DFT results

Q: What does GGA-PBEsol give for ordered Cd0.25Zn0.75O (space group R-3m)?
A: The bulk modulus is 176 GPa.